DFT results

Task: estimate the r2SCAN+U result for Co6O5F7 (P1).
Answer: conduction-band effective mass at 22° from [1−1−1] 2.1 mₑ, conduction-band effective mass at 27° from [1−10] 3.1 mₑ and conduction-band effective mass at 24° from [110] 7.5 mₑ

Q: What does r2SCAN+rVV10 give for Ba3Bi4 (Fdd2)?
A: The effective mass of electrons along the crystallographic c axis is 0.24 mₑ, the conduction-band effective mass along b is 0.24 mₑ and the electron m* (∥ a) is 0.37 mₑ.

Task: estimate the r²SCAN result for KSb3O5 (P2_1/c).
Answer: conduction-band effective mass at 8° from [101] 1.5 mₑ, conduction-band effective mass along b 2.5 mₑ and [10−1]-direction electron mass 2.7 mₑ

Q: What does r2SCAN+rVV10 give for LiTcO2F4 (P-42_1m)?
A: The in-plane (ab) electron effective mass is 10 mₑ.